Calculated properties

Q: What does r2SCAN meta-GGA give for hydrogen at an interstitial site complexed with the nitrogen self-interstitial in alpha-GaN (μ$_{tot}$(q = +2) = 0 μB, μ$_{tot}$(q = +1) = 1 μB) (remark: a lower electronic state was found; the pair isn't bound at some charges; one charge would lose its carrier to a band; such barriers missed their lab check, and real ones can be far lower)?
A: The Marcus activation energy for electron capture by the defect in charge state +2 is 1.81 eV, the classical hole capture barrier at charge +1 from the configuration coordinate diagram is 0.41 eV and the non-radiative hole-capture barrier by Marcus theory, starting from charge state +1 is 0.40 eV.

Q: What does rev-vdW-DF2 give for the band of the O-H stretch of hydrogen-bonded OH bonded to Ga and In (the lower in wavenumber of 2 such; one mode per cell) at the reacting site after the step O-H* + MoO2Cl2 → O-MoO2Cl* + HCl on amorphous InGaZnO$_{4}$ surface model (OH coverage = 6.9 nm⁻²) (cell covering 1.2 square nanometres) (remark: not checked against measurements; one small patch, and a learned potential made the glass; the product may have lower forms)?
A: The IR intensity per cell from the dynamic dipole normal to the surface is 13 km/mol.

Q: What does transition-state theory on HSE06-D3(BJ)//r2SCAN+rVV10 with a CCSD(T) cluster correction give for the etch step (*O)3SiCl + HF(g) + HF(g) → (*O)2SiClF + *OH + HF(g) (HF breaking the Si-O back bond, with a second HF as the proton's relay) on low-cristobalite SiO$_{2}$(101) surface with 4.9 Cl per 100 Å² (computational cell spanning 1.63 nm² in the surface plane) (remark: r2SCAN+rVV10 missed its lab check on barriers; this method's largest rise lies between other states)?
A: The log₁₀[k(25 °C)/s⁻¹] for reaction from the adsorbed complex is -6.1, the log₁₀[k(250 °C)/s⁻¹] for reaction from the adsorbed complex is 1.5 and the log₁₀[k(600 °C)/s⁻¹] for reaction from the adsorbed complex is 5.5.

Q: What does B3LYP-D4/C-PCM give for the nucleophilic cleavage by F⁻ of the Si–N bond in the Si(NH$_{2}$)$_{2}$(OH)-NHSiH$_{3}$ cluster model of Si3N4 in aqueous media (4 additional explicit H₂O, etchant at 1 mol L⁻¹, associative reaction path) (remark: this method missed its lab check; ωB97M-V's Si-N barriers are far below those from measured etch rates)?
A: The increase in Gibbs energy at 25 °C across the pair of points setting the barrier in ωB97M-V is 75.5 kJ mol⁻¹.

Q: What does r2SCAN ΔSCF give for a niobium-for-tungsten substitution complexed with a selenium vacancy defect in 2H-WSe$_{2}$ in P6$_{3}$/mmc, #194 (2H polytype, at the measured lattice, charge -1, atom: Se with 2 W at 2.50 Å and 1 Nb at 2.54 Å, 2.5 Å from the defect) (remark: such values missed their lab check, which had only other elements)?
A: The Se 3d core-level shift (CLS) referenced to the ideal bulk crystal is -0.73 eV, the initial-state Se 3d binding-energy shift with respect to the pristine crystal is -0.73 eV and the final-state relaxation contribution to the Se 3d BE shift from the perfect-lattice value is 0.00 eV.

Task: estimate the r2SCAN+rVV10 result for the reaction Si-Si + NH3 → Si-NH2 + H-Si of one molecule with one Si-Si bond in a-SiO_x with x = 1.75 (simulation cell: Si$_{40}$O$_{70}$) (attack on Si bonded to 3 O and 1 Si at one representative 2.32 Å bond, displacing Si bonded to 2 O and 2 Si at 106°, 106° and 117° to the breaking bond) (remark: barely checked against measurements; the glass is a bond-switching model; other bonds change too; probably about 0.2 eV too low, to judge by coupled cluster on molecules; includes the molecule's move from another atom, where it may react more easily; the search may have missed a lower form).
Answer: E$_{act}$ with respect to the molecule's most favorable state next to the bond 2.97 eV

Task: estimate the transition-state theory with Eckart tunneling on ωB97M-V//ωB97X-D3(BJ) result for the formation of VOCl$_{2}$ and CH$_{3}$Cl from VOCl$_{3}$ and CH$_{3}$ via gas-phase abstraction (remark: not checked against measurements).
Answer: log₁₀ reaction probability per collision (100 °C, high-pressure limit) -5.5, log₁₀ reaction probability per collision (200 °C, high-pressure limit) -5.0, log₁₀ reaction probability per collision (300 °C, high-pressure limit) -4.6 and log₁₀ reaction probability per collision (400 °C, high-pressure limit) -4.4

Q: What does RPBE on rescaled r2SCAN geometries give for Cl at a vacancy trap on the B sublattice of hexagonal TiB$_{2}$ in P6/mmm, #191 (Cl uptake from HCl with H$_{2}$ evolution, at a site bordered by 3 B and 6 Ti, counting the cost of creating the vacancy by moving one B to its elemental phase) (remark: not checked against measurements)?
A: The heat of solution without zero-point correction is 9.80 eV and the solution energy including r2SCAN zero-point energy is 9.81 eV.

Q: What does optB88-vdW//rev-vdW-DF2 give for the elementary step SiH$_{4}$* + F* → SiH$_{3}$* + HF* on Si/Ti-terminated Ti$_{5}$Si$_{3}$(0001) (remark: not checked against measurements; the program warned about an electronic state)?
A: The reaction energy relative to isolated adsorbed species, without coadsorbate interactions is 2.40 eV.

Q: What does ωB97M-V/SMD//B3LYP-D4 give for the aqueous cleavage of the Si-Si bond of SiH3-SiH3 (a cluster model of silicon) by F⁻ (1 further explicit water, etchant at 1 mol/L, associative path) (remark: this method missed its lab check; in ωB97M-V/SMD it lies below a neighboring minimum, so is no barrier from that side; with so few waters the separated reactants lie too high, so the etchant seems too reactive)?
A: The Gibbs energy of activation Δ‡G for TS1 measured from the isolated reactants (formation of the Si-F bond, 25 °C) is 18.8 kJ mol⁻¹.

Task: estimate the PBEsol ΔSCF on r2SCAN+rVV10 geometries result for an O atom (bonded to 2 Si of the surface; O-surface Si 1.62 to 1.63 Å) of reacted O3 (split into 2 × O (on Si) and O (on Ge and Si)) on Si$_{0.5}$Ge$_{0.5}$(100)-(2×1) with the dangling bond of every dimer atom saturated by one Cl (adsorbate coverage of 0.82 per nm²) (remark: one random arrangement of the alloy; other products may be lower).
Answer: O 1s BE (vs. E$_{vac}$ of the adsorbate-free surface, one-point calibration to experiment) 537.11 eV

Task: estimate the PBEsol ΔSCF on r2SCAN+rVV10 geometries result for an N atom (bonded to 2 C and Sn; one of 2 alike) of intact adsorbed Sn(NMe2)4 on bare (-111) surface of monoclinic ZrO$_{2}$ (adsorbate coverage of 0.75 per nm²) (remark: its lab check passed, but had no case like this).
Answer: N 1s BE (vs. E$_{vac}$ of the adsorbate-free surface, one-point calibration to experiment) 402.51 eV

Task: estimate the HSE06 ΔSCF on r2SCAN+rVV10 geometries result for a Cl atom (bonded to Cl, and to O of the surface) of intact adsorbed Cl2 on hydroxyl-covered wurtzite-type ZnO(0001) bearing 5.6 bridge-bonded OH groups per square nanometer (adsorbate coverage of 0.92 per nm²) (remark: not checked against measurements; the slab has an unscreened polarization field; partly dissociated, with a bond stretched by over 18%; at best metastable, as a reacted form is lower; a bond of the surface opens; less sure, as electrons probably drifted into a level that the hole pulls down).
Answer: Cl 2p3/2 core-level shift with respect to Cl bound to another Cl in gaseous Cl$_{2}$ -3.97 eV

Task: estimate the transition-state theory on r2SCAN+rVV10 with PBEsol's prefactor result for a single B adatom on Pd(100) (remark: this method missed its lab check on barriers; the saddle lies beneath the surface; the slab's magnetism may be an artefact).
Answer: hopping rate per path in the easiest direction at 25 °C 0.0064 s⁻¹, hopping rate per path in the easiest direction at 100 °C 7.7 s⁻¹, hopping rate per path in the easiest direction at 250 °C 25000 s⁻¹ and hopping rate per path in the easiest direction at 400 °C 2.3e+06 s⁻¹

Task: estimate the PBEsol on r2SCAN geometries result for an extra Na atom in amorphous W39Si23N38 (relaxed from the largest voids, mean over sites) (remark: not checked against measurements; a learned potential made the glass; the glass settled further at some sites).
Answer: E$_{sol}$ (ref. bulk Na) -0.43 eV

Q: What does r2SCAN meta-GGA give for a phosphorus-for-silicon substitution complexed with a silicon-on-hafnium antisite in hafnon (HfSiO$_{4}$) (charge +1, Cs symmetry, local vibrational mode: the highest of 2) (remark: the structure may be metastable in r2SCAN; may lie within the host's longitudinal optical band)?
A: The fraction of the mode's kinetic energy localized on the defect's P atom is 0.35, the fraction of the mode's kinetic energy on an O atom 1.51 Å from the defect's P (larger fraction of 2 such atoms) is 0.27, the mode kinetic energy fraction on O at 1.51 Å from the defect P atom (lower value of 2 such neighbors) is 0.26 and the inclination to the c axis of the motion of the phosphorus atom in the defect is 90 °.

Q: What does r2SCAN+rVV10//rev-vdW-DF2 give for the reaction Hf(N(CH3)2)4(NH3)* → Hf(N(CH3)2)4(NH2)* + H* on Hf/N-terminated HfN(100) (remark: this method puts whole depositions too far uphill)?
A: The reaction energy relative to isolated adsorbed species, without coadsorbate interactions is -2.22 eV.

Task: estimate the r2SCAN+rVV10 result for ferroelectric orthorhombic (Pca2_1) Hf$_{0.5}$Zr$_{0.5}$O$_{2}$(111) sandwiched between short-circuited Ir(111) electrodes (6 cation planes thick, ordered alloy, fcc Ir strained to fit the film, abrupt single-domain model, polarization counted from cubic fluorite, polarized from bottom to top, with one O vacancy in the outermost layer at the bottom interface, one per 45 Å², neutral cell) (remark: not checked against measurements).
Answer: formation energy of a vacancy with respect to O$_{2}$ at 0 K, without correction 2.99 eV, electron donation from the defect to the bottom electrode (BE) atoms by Bader partitioning 0.93 and electrons transferred from defect to top-electrode atoms (Bader) 0.00

Q: What does CCSD(T)//ωB97X-D3(BJ) give for the reaction TaF$_{5}$(PH$_{3}$)(g) + e⁻ → TaF$_{5}$⁻(g) + PH$_{3}$⁺(g) + e⁻ (remark: not checked against measurements)?
A: The thermodynamic threshold (T = 0 K) is 9.24 eV.

Task: estimate the LC-ωPBE result for an O vacancy near the HfO$_{2}$/SiO$_{2}$/Si$_{0.75}$Ge$_{0.25}$(001) interface (Si$_{0.75}$Ge$_{0.25}$ strained to Si) (2.6 Å into the amorphous SiO2 from interface 1, the upper (001) face of Si0.75Ge0.25 against SiO2, total charge 0, reaction: among the atoms of Si-Si + a free H atom, a step that breaks Si-H and forms Si-Si and Si-H) (remark: one path at one site in one model; the start was held apart, and is no minimum; not checked against measurements).
Answer: initial-state energy vs. neutral site plus a gas-phase H atom -0.27 eV

Task: estimate the rev-vdW-DF2//r2SCAN+rVV10 result for the reaction PH3(g) → PH2* + H* (dissociative adsorption; PH2 goes to the Ga atom and H to the As atom) at two top atoms that face each other across a trough (bare Ga and bare As) on clean GaAs(110) (1.35 nm² cell) (remark: r2SCAN+rVV10 missed its lab check on barriers).
Answer: activation barrier relative to the adsorbed state 0.63 eV, transition state energy with respect to the isolated reactants -0.03 eV and reverse reaction barrier 0.13 eV

Q: What does LAK on r2SCAN geometries give for a Zn atom (with a share of the trapped electrons; neighbours O at 1.90 and 2.05 Å; nearest metal Zn at 2.45 Å; 1.75 Å from the defect) at an O vacancy (charge 0; the missing O was bonded to 1 In and 3 Zn; nearest metals Zn at 1.8 Å, Zn at 1.9 Å, In at 2.2 Å, Zn at 2.8 Å and Zn at 3.4 Å) in amorphous In-Zn oxide (In:Zn = 1:3) (remark: such values missed their lab check; a learned potential made the glass)?
A: The ⁶⁷Zn quadrupole coupling C_Q (eQV_zz/h) is 40.7 MHz and the EFG asymmetry parameter η is 0.70.

Q: What does rev-vdW-DF2 give for an ordered monolayer of the thiol C6H6S (R-SH → RS* + ½ H2, R = phenyl) on bare Ta(110) (3.72 molecules per nm², 2 per cell) (remark: this kind of calculation missed its lab check; a ring has leant over, and binds through its carbons; a packing with broken molecules is lower, so the layer may not last)?
A: The SAM thickness (uncoated surface's top atom to molecules' top atom, H atoms excluded) is 4.4 angstrom.

Task: estimate the HSE06 on r2SCAN geometries result for bromine-doped ZnSe (F-43m) with a dopant concentration of 6.9×10²⁰ atoms/cm³ (3.12% of the selenium replaced) (non-SOC calculation, ordered array of neutral impurities, host at its undoped r2SCAN lattice constants) (remark: this method missed its lab check).
Answer: rigid-band blue shift of the absorption edge of the undoped host at the same electron density 1.325 eV, rigid-band electron optical effective mass of the undoped host at equal carrier density 0.370 mₑ and unscreened plasma energy of the undoped host in the rigid-band approximation at the same electron concentration 1.60 eV

Q: What does rev-vdW-DF2 give for cobalt atom replacing platinum in a free-standing 1T-PtS$_{2}$ monolayer (remark: depends on the cell's size; its spin or shape changed in this method; such values missed their lab check)?
A: The (1+/0) level relative to the valence band maximum is -0.29 eV, the (1+/0) level's depth below the conduction band minimum is 2.05 eV and the (+1/0) charge transition level relative to the vacuum level is -6.86 eV.

Q: What does ωB97M-V//ωB97X-D3(BJ) give for the gas-phase dissociation Cu(acac)(NMe3) → Cu(NMe3) + acac (acac: acetylacetonato) (remark: not checked against measurements)?
A: The bond dissociation energy D_0 is 4.10 eV.

Task: estimate the RPBE//rev-vdW-DF2 result for the reaction Ni(tmeda)Cl* → NiCl* + tmeda* on Al-terminated Ni2Al3(10-11) (tmeda: tetramethylethylenediamine) (remark: this method puts whole depositions too far uphill).
Answer: reaction energy relative to isolated adsorbed species, without coadsorbate interactions 0.17 eV

Task: estimate the DFT (PBEsol) result for the band of the Si-H stretch of SiH bonded to Ge and two Si (one mode per cell) at the reacting site after the step PH3(g) → PH2* + H* (at two bonded surface atoms (bare Ge and bare Ge)) on H/Si(110) (H-capped everywhere but the reacting site) (cell covering 1.3 square nanometres) (remark: the product may have lower forms).
Answer: harmonic vibrational wavenumber ν̃ 2080 1/cm

Task: estimate the r2SCAN-D4/SMD//B3LYP-D4 result for Si–Si scission by aqueous N(CH$_{3}$)$_{4}$⁺/OH⁻ in Si(SiH$_{3}$)$_{2}$F-SiH$_{3}$ (Si cluster model) (microsolvated by 3 additional H2O, c(preassociated etchant) = 1 mol/L, associative path) (remark: this method missed its lab check; the change with temperature is unreliable).
Answer: log10 k (Eyring, per bond, k in s⁻¹, 80 °C, 1 M preassociated etchant) 8.3

Q: What does rev-vdW-DF2 give for BOC(CH$_{3}$)(CHC(CH$_{3}$)(O))_ad → acac_ad + B_ad on molybdenum (111) (acac: acetylacetonate) (remark: not checked against measurements)?
A: The reaction energy relative to isolated adsorbed species, without coadsorbate interactions is -0.12 eV.

Q: What does RPBE//r2SCAN+rVV10 give for the reaction Al-N-H* + AlCl3 → Al-N-AlCl2* + HCl (next cycle's ligand exchange; following N-H* + AlMe3 → N-AlMe2* + CH4 and then N-AlMe2* + NH3 → N-AlMe(NH2)* + CH4 and then N-AlMe(NH2)* + NH3 → N-Al(NH2)2* + CH4; the grafted Al is bonded to one N and two NH2 of the surface) on β-Si3N4(0001) with 6.0 NH2 and 6.0 NH per nm² (1.50 nm² cell) (remark: r2SCAN+rVV10 missed its lab check on barriers)?
A: The energy barrier relative to the adsorbed reactants is 1.01 eV, the E$_{TS}$ relative to the separated reactants is -0.86 eV, the E$_{b}$,rev from an intermediate state is 0.17 eV and the overall barrier for reaction and desorption, taken as the largest uphill energy difference from any earlier to any later state is 1.36 eV.

Q: What does HSE06 hybrid DFT give for Zn on C's site in C in Fd-3m (charge -1, spin 1/2, about C3v symmetry, nucleus: C with 4 C at 1.53 to 1.55 Å, 2.35 Å from the atom with the most spin, mean of 3 alike)?
A: The ¹³C hyperfine tensor eigenvalue with the smallest absolute value is 24.1 MHz, the middle principal component of the carbon-13 HFC tensor (ordered by magnitude) is 24.4 MHz, the largest-magnitude principal value of the ¹³C hyperfine tensor is 38.6 MHz and the core polarisation term of the ¹³C isotropic HFCC is -4.59 MHz.